First-principles data

4H-silicon carbide, defect pair of O at an interstitial site and Sc incorporated on the Si sublattice (O_i–Sc_Si), 4H polytype, charge 0, spin 1/2, on the quasi-cubic site of Si, about Cs symmetry, nucleus: Si with 1 O at 1.66 Å and 3 C at 1.84 to 1.86 Å, 2.66 Å from the atom with the most spin by PBEsol on HSE06 geometries (remark: the isotropic part lacks core polarization) -> ²⁹Si Fermi contact term -31.9 MHz, ²⁹Si anisotropic HFCC A_aniso (A∥ = A_iso + 2A_aniso) -4.36 MHz